First-principles data

- TaW2Pb [Ama2]: r2SCAN volume 17.8 Å³/atom